Computed values

Pb$_{2}$OClF (Cmme) by r²SCAN → average phonon frequency of the Pb atoms 83 cm⁻¹, average phonon frequency of the O atoms 360 cm⁻¹, average phonon frequency of the Cl atoms 107 cm⁻¹, average phonon frequency of the F atoms 202 cm⁻¹
TiCoBi (F$\bar{4}$3m), free carriers (electrons) by HSE06 + SOC → S at carrier concentration 1e+18 cm⁻³ and T = 600 K -724 μV/K, S at carrier concentration 1e+19 cm⁻³ and T = 600 K -525 μV/K, S at carrier concentration 1e+20 cm⁻³ and T = 600 K -328 μV/K, S at carrier concentration 1e+21 cm⁻³ and T = 600 K -145 μV/K
Ba3Ga2N4 (Pnna), holes by HSE06 + SOC → S at carrier concentration 1e+18 cm⁻³ and T = 900 K 807 μV/K, S at carrier concentration 1e+19 cm⁻³ and T = 900 K 609 μV/K, S at carrier concentration 1e+20 cm⁻³ and T = 900 K 411 μV/K, S at carrier concentration 1e+21 cm⁻³ and T = 900 K 216 μV/K
Tb2OSeF2 (P63/m), at 600 K by r²SCAN → median v$_{g}$ (heat carriers, lowest-κ direction) 1.9 km s⁻¹, median lifetime of heat-carrying phonons along the direction of lowest thermal conductivity 12 ps
BaNi$_{2}$(PO$_{4}$)$_{2}$ (R$\bar{3}$), T = 300 K by r2SCAN+U → median MFP of heat-carrying phonons 19 nm, median phonon group velocity (heat-carrying modes) 2.8 km s⁻¹, κ-weighted median phonon relaxation time 7.3 ps
2H-copper(I) gallium oxide by r²SCAN → highest lattice vibrational frequency 767 cm⁻¹, average phonon frequency 350 cm⁻¹, Debye temperature θ$_{D}$ from the average phonon frequency 672 K, max. phononic bandgap width 60 cm⁻¹, zero-point energy correction 65.2 meV atom⁻¹, gravimetric heat capacity at constant volume (298 K) 0.464 kJ/(kg K)
orthorhombic dysprosium orthoaluminate by r²SCAN → rms vibrational amplitude of dysprosium along a single axis at T = 298 K 0.060 Å, rms vibrational amplitude of aluminum along a single axis at T = 298 K 0.055 Å, rms vibrational amplitude of oxygen along a single axis at T = 298 K 0.066 Å
cuprous phosphate (P$\bar{4}$3m) by r²SCAN (remark: has imaginary modes; may be too low, without LO-TO splitting) → highest lattice vibrational frequency 1010 cm⁻¹
Al$_{2}$AsP (P$\bar{4}$m2) by HSE06 + SOC → S$_{undoped}$(900 K) -334 μV/K
BaMg$_{2}$GaSi (I4mm) by r²SCAN → resistivity at 300 K with current parallel to a 18 micro-ohm cm, resistivity parallel to c at 300 K 38 micro-ohm cm
bismuth diselenide (C2/m), free carriers (electrons) by r2SCAN + SOC (remark: The undoped crystal's own electrons and holes change the coefficient by 10 μV/K or more up to 10¹⁹ per cm³ at 900 K, and the second set's often at heavier doping and lower temperature too. Those values hang on the gap, and on giving electrons and holes the same relaxation time. r2SCAN usually makes a gap too narrow. HSE06 gives these bands a gap of 0.99 eV) → largest ratio of power factor to scattering time at 300 K 7.7 ×10¹⁰ W/(m K² s), largest ratio of power factor to scattering time at 600 K 19 ×10¹⁰ W/(m K² s), largest ratio of power factor to scattering time at 900 K 28 ×10¹⁰ W/(m K² s)
vacancy-ordered double perovskite Rb2ZrCl6 (Fm-3m) by r2SCAN+rVV10 (remark: without LO-TO splitting) → highest optical phonon frequency at Γ 335 cm⁻¹
MgCd$_{3}$S$_{4}$ (P$\bar{4}$3m), T = 300 K by r2SCAN+rVV10 → median MFP of heat-carrying phonons 130 nm, median phonon group velocity (heat-carrying modes) 2.1 km s⁻¹, κ-weighted median phonon relaxation time 62 ps
TaW$_{3}$ (P4/mmm) by PBEsol + SOC → room-temperature resistivity 4.5 micro-ohm cm
orthorhombic perovskite sodium nickel trifluoride by r2SCAN+U → r.m.s. amplitude of vibration of fluorine parallel to the a axis at 298 K 0.103 Å, root-mean-square displacement of fluorine atoms along b at 298 K 0.107 Å, root mean square atomic displacement (F, ∥ c, 298 K) 0.104 Å
BaSrMgP$_{2}$ (Cmc2$_{1}$), hole carriers by r2SCAN + SOC → S at carrier concentration 1e+18 cm⁻³ and T = 300 K 500 μV/K, S at carrier concentration 1e+19 cm⁻³ and T = 300 K 311 μV/K, S at carrier concentration 1e+20 cm⁻³ and T = 300 K 161 μV/K, S at carrier concentration 1e+21 cm⁻³ and T = 300 K 52 μV/K